First-principles data

Crystal & Space group & Case & Theory & Remark & Result & experiment \\
\hline
C7H7Cl2CuN7 & P-1 & - & mTASK & - & highest spin magnetic moment among all atomic sites 0.627 μ_B & - \\
HfZr2Ni4Ge2Si2 & Immm & - & PET-OMat-S (machine-learned potential) & - & atomic volume 14.7 Å³/atom & - \\
CuNi2Sc3 & P-3m1 & -2.4% (0001) biaxial strain & HSE06 & - & mean density of states in a window of roughly ±0.4 eV centred on EF 0.516 states/eV per atom; energy relative to the unstrained structure 10.48 meV per atom; mean in-plane stress σ∥ (positive = tensile) -4.270 GPa & - \\
InYCO & R-3m & - & SevenNet-0 (machine-learned potential) & - & atomic volume 16.0 Å³/atom & - \\
Y4N2STe2 & C2/m & +1.6% uniaxial strain along [001], other dimensions held & r²SCAN & - & energy relative to the unstrained structure 1.456 meV per atom; uniaxial stress (+ tensile, − compressive) 1.299 GPa & - \\
CuIn3O & P4/mbm & lattice fixed to that of Sc3CuO & PBEsol & - & 589 nm reflectivity 65.27 %; 589 nm refractive index 2.522; extinction coefficient at 589 nm 4.079; 193 nm refractive index 0.909; extinction coefficient at 193 nm 1.775 & - \\
C7H8O2Te & P-1 & - & MACE-MPA-0+D3(BJ) (machine-learned potential) & doubtful: it relaxed to a cell whose proportions differ from the given one's by over 8% & G_VRH 5.06 GPa; E_VRH 13.54 GPa; Poisson's ratio (Voigt–Reuss–Hill average) 0.337 & - \\
Al2PtCa & Cmcm & - & PET-OMat-S (machine-learned potential) & without LO-TO splitting & maximum zone-center phonon frequency (no LO-TO splitting) 323 1/cm & - \\
Cu2Ni7 & C2/m & lattice fixed to that of Pd7Cu2 & PBEsol & - & theoretical band gap 0.00 eV & - \\
Fe3Ge & Pm-3m & under uniaxial strain of +1% in the [001] direction & SCAN+rVV10 & - & magnetic moment per atom 1.93 μB/atom & unstrained Fe3Ge (cubic, Pm-3m): saturation moment per atom 1.65 μB \\
tantalum arsenide (TaAs) & I41md & uniaxial [100] strain of +2%, laterally clamped & optPBE-vdW & - & energy relative to the unstrained structure 5.504 meV per atom; uniaxial stress (+ tensile, − compressive) 4.965 GPa & - \\
RhBaO6Cl & P312 & - & r²SCAN & doubtful: two programs disagree under PBEsol & atomic volume 13.7 Å³/atom & - \\